{"compound": "CuKTe(11-20) slab", "space_group": "P-6m2", "system": "t_film = 19.7 Å", "method": "DFT-HSE06", "surface energy [J/m2]": 0.33}
{"compound": "tetragonal SiS₂", "space_group": "I-42d", "method": "mBEEF", "computed widest gap near the Fermi level [eV]": 4.049, "computed gap between filled and empty levels [eV]": 4.049}
{"compound": "ReWS₃Se", "space_group": "Cm", "system": "sheet, 3 ML", "method": "HISS+SOC", "remark": "doubtful", "work function [eV]": 4.27}
{"compound": "BaGa2Si2", "space_group": "Cmcm", "method": "DFT-PBEsol", "lowest optical phonon at the zone centre (negative if imaginary) [cm⁻¹]": 64.33}
{"compound": "MnMgSe₂O₈", "space_group": "I-4m2", "system": "neutral Mg-on-Se antisite (site 2 of 2), supercell of 36 atoms", "method": "DFT-r2SCAN", "mean outward shift of the defect site's first shell of neighbours [Å]": 0.206, "largest shift of a host atom [Å]": 0.943}
{"compound": "CdAg₂SiS₃Te(010) slab", "space_group": "Cm", "system": "t_film = 11.8 Å", "method": "DFT-HSE06", "mean distance to the nearest neighbour [Å]": 2.326, "distance between the film's outermost nuclei [Å]": 11.59, "shortest distance between two atoms [Å]": 2.064}
{"compound": "VCa₂O₄(010) slab", "space_group": "Pbam", "system": "t_film = 4.6 Å", "method": "DFT-HSE06", "surface energy [J/m2]": 1.45}
{"compound": "Sn₂HfS₄Se₂", "space_group": "C2/m", "system": "sheet, 2 ML", "method": "BEEF-vdW", "hole mass (harmonic mean over directions) [m_e]": 0.251}
{"compound": "CuAu-ordered InCuS₂", "system": "In-site Ge, 1/8 substitution", "method": "DFT-r2SCAN", "substitution energy [eV]": 1.83}
{"compound": "GaBaGe", "space_group": "P6₃/mmc", "system": "Ba-site La (site 2 of 2), 1/12 substitution", "method": "DFT-HSE06", "density of states within about 0.4 eV of the Fermi level [states/eV per atom]": 0.342}
{"compound": "AlSiO₃(10-10) slab", "space_group": "P-31m", "system": "t_film = 4.1 Å", "method": "DFT-PBEsol", "ionization energy [eV]": 5.70}
{"compound": "CuNi₂Mo", "space_group": "P4/mmm", "method": "DFT-PBEsol", "remark": "without LO-TO splitting", "top optical phonon [cm-1]": 281}